Q: What does PBEsol ΔSCF on r²SCAN+rVV10 geometries give for a surface Ti atom (bonded to 9 Ti, and to C and Co of the adsorbate; 0.2 Å above the adsorbate-free surface's top heavy atom) beside the adsorbed product of the step CoCp(CO)2 → Co(C5H5)(CO)* + CO* on bare Ti(0001) surface (surface coverage 0.84 nm⁻²) (remark: its lab check passed, but had no case like this; the product may have lower forms)?
A: The binding energy of the Ti 2p3/2 photoemission line (zero at the Fermi level, calibrated using one measured line) is 453.77 eV and the E_B(Ti 2p3/2) − E_B(substrate Ti 2p3/2) is 0.04 eV.

Task: estimate the CCSD(T)//ωB97X-D3(BJ) result for the gas-phase ligand exchange Ti(N(CH3)2)2Cl2 + AlCl3 → Ti(N(CH3)2)Cl3 + Al(N(CH3)2)Cl2 (remark: not checked against measurements).
Answer: reaction enthalpy ΔH_r (298 K) 8.5 kJ/mol

Task: estimate the rev-vdW-DF2 result for the dissociation of adsorbed H2O into adsorbed OH and H on the Rh(211) surface precovered with 1.7 MeCp ligands per nm² (slab area 1.78 × 10⁻¹⁴ cm² per cell) (remark: the layer has a lower arrangement that the search missed; counts from the reactant's rearranged layer).
Answer: d_TS(O-H), breaking bond 1.54 Å, magnitude of the imaginary vibrational wavenumber at the saddle point, slab kept rigid 715 cm^-1, transition-state net Bader charge of the adsorbate -0.30 e and zero-point energy contribution to the forward activation barrier -0.17 eV

Q: What does optB88-vdW//rev-vdW-DF2 give for H2(ads) on Al3Ta(110) (Al-term., 3.6 N(CH3)2/nm² preadsorbed) (slab area 1.4 × 10⁻¹⁴ cm² per cell) (remark: the same calculation in rev-vdW-DF2 missed its lab check on clean surfaces)?
A: The chemisorption or physisorption energy (negative if bound) is -0.10 eV and the adsorption energy difference from the bare surface (positive if weaker) is -0.03 eV.

Q: What does r²SCAN+rVV10 give for the band of the wag of NH2 bonded to two Si (one mode per cell) at the reacting site before the step N-MoF5* + NH3 → N-MoF4(NH2)* + HF (earlier: MoF6 binds at N-H and loses F as HF; one surface proton had also moved) on (0001)-oriented β-Si3N4 with 6.0 NH2 and 6.0 NH surface species per nm² (computational cell 1.5 nm² in area) (remark: not checked against measurements)?
A: The infrared intensity per cell for polarization perpendicular to the surface is 20 km/mol.

Task: estimate the harmonic transition-state theory on rev-vdW-DF2 result for the bond-breaking step that turns adsorbed CH2CHCHCO into adsorbed CH2CCHCO plus hydrogen adatom on Al/Ru-terminated RuAl(110) (remark: this method missed its lab check on barriers).
Answer: log10(k_f/s⁻¹) at 200 °C 7.7, log10(k_f/s⁻¹) at 300 °C 8.8, log10(k_f/s⁻¹) at 400 °C 9.5, log10 of the backward rate constant in site⁻¹ s⁻¹ at 300 °C and unit coverages 7.0 and log10 of the reactive sticking coefficient at 300 °C 0.0

Q: What does ωB97X-D3(BJ) give for the gas-phase protolysis Ti(CH3CH(CH3)O)4 + HCOOH → Ti(CH3CH(CH3)O)3(HCOO) + CH3CH(CH3)OH?
A: The newly formed Ti–O bond distance in product 1 is 1.99 Å, the Mayer bond order of the first product's new titanium–oxygen bond is 0.88, the Hirshfeld partial charge on the Ti atom of the first product is 0.61 e, the r_H–O (new bond in product 2) is 0.96 Å and the MBO(H–O) for the new bond in the second product is 0.98.

Q: What does DD-PBE0 give for interstitial H in amorphous In-Sn oxide (In:Sn = 1:1) (mean over sites) (remark: a learned potential made the glass; not checked against measurements; some of its traps are shallow in r2SCAN, and may ionise in a larger cell)?
A: The formation energy difference ΔE_f (OH adjacent to two trapped electrons − hydride, q = -1) is -1.14 eV.

Q: What does r²SCAN-D4/SMD//B3LYP-D4 give for the wet chemical oxidation of the Si-Ge bond in SiGe (cluster model SiH(GeH3)(OH)-GeH3) by aqueous H2SO5 (3 extra explicit H2O, preassociated etchant at 1 mol/L, multistep oxidation) (remark: this method missed its lab check)?
A: The free energy of the pre-reaction complex with respect to the isolated reactants at 25 °C is 13.4 kJ/mol, the relative Gibbs energy of TS1 (Si-O bond forming and H transfer, 25 °C, separated reactants taken as zero) is 67.4 kJ/mol, the relative free energy ΔG of the adduct IM1 at 25 °C (separated reactants taken as zero) is 57.3 kJ/mol, the Gibbs free energy of the second transition state (H transfer) relative to the separated reactants at 25 °C is 56.3 kJ/mol, the Gibbs energy ΔG of the 2nd intermediate (addition complex) relative to the infinitely separated reactants at 25 °C is 43.4 kJ/mol and the Gibbs energy of the third transition state relative to the separated reactants (Si-O forms, Ge-O forms, Si-Ge breaks, O-O breaks and H transfer, 25 °C) is 48.7 kJ/mol.

Q: What does DD-r²SCAN give for a gold substitutional on zinc (Au_Zn) in wurtzite ZnO (#186) (spin state with total moment 1 μB for defect charge 0 and 0 μB for defect charge -1) (remark: such barriers missed their lab check, and real ones can be far lower)?
A: The electron capture barrier E_b (classical, CCD, initial charge state q = 0) is 0.05 eV, the activation barrier for capture of an electron at charge 0, Marcus model is 0.07 eV and the Marcus hole-capture barrier, q = -1 is 0.27 eV.

Q: What does r²SCAN give for an O atom (bonded to 3 In; 3.97 Å from the defect) at an O vacancy holding one H (charge +1; as H on metal; the missing O was bonded to 3 In; nearest metals In at 1.7 Å, In at 2.0 Å, In at 3.3 Å, Zn at 3.5 Å and In at 3.6 Å) in In-Zn-O in the amorphous phase (In:Zn at. ratio 2:1) (remark: not checked against measurements; a learned potential made the glass; includes a lasting rearrangement of the glass; without the cell's charged background, about 0.2 eV higher per unit of positive charge; with the core hole its sign may differ)?
A: The initial-state contribution to the O 1s binding energy shift from the average over O atoms in the defect-free film is -0.34 eV and the O 1s binding energy shift without final-state effects, relative to the same atom in the absence of the defect is -0.16 eV.

Q: What does DD-PBE0 on HSE06 geometries give for Li on Al's site in wurtzite AlN (P63mc) (charge 0, spin 1, about Cs symmetry, nucleus: Al with 4 N at 1.87 to 1.89 Å, 1.89 Å from the atom with the most spin, mean of 2 alike) (remark: the isotropic part lacks core polarization)?
A: The isotropic component of the aluminum-27 hyperfine interaction is -13.8 MHz and the ²⁷Al dipolar hyperfine coupling b (A_∥ = a_iso + 2b) is 0.62 MHz.

Task: estimate the PBEsol on rescaled r²SCAN geometries result for a suspended 1 nm diameter [001]-oriented nanowire of titanium silicide TiSi2 (#70) (axes chosen so that a < b < c, 48-atom Ti16Si32 repeat unit, axial transport at 300 K) (remark: not checked against measurements; partly reconstructed from the ideal cut; functionals differ widely on its moments).
Answer: fraction of bulk conductivity at the same constant scattering time 0.0511

Q: What does optB88-vdW on rev-vdW-DF2 geometries give for an ordered monolayer of the carboxylic acid C13H26O2 (R-COOH → RCOO* + ½ H2, R = dodecyl) on clean rhenium (0001) surface (Γ = 3.81 molecules nm⁻², 1/cell) (remark: not checked against measurements)?
A: The grafting energy per molecule from the vapour onto the ungrafted surface (favourable when negative) is -2.85 eV.

Q: What does ωB97M-V//r²SCAN+rVV10 give for NO adsorption on NH2- and H-covered Si(100)-2×1, one NH2 and one H per dimer, all NH2 on the same side of the row (molecular adsorption, coverage 0.85 nm⁻²) (remark: not checked against measurements; at best metastable, as a reacted form is lower in r2SCAN+rVV10)?
A: The E_slab+ads − E_slab − E_ads,free is -0.11 eV.

Task: estimate the rev-vdW-DF2 with HSE06 band edges result for a gold interstitial defect (Au_i) in orthorhombic SrBi2Ta2O9 (#36) (Δμ_i = 0 for all elements, relative to the elemental phases) (remark: a lower state may be missing; not checked against measurements).
Answer: defect formation energy at mid-gap 2.60 eV and thermodynamically stable charge state at E_F = E_VBM + E_g/2 1 e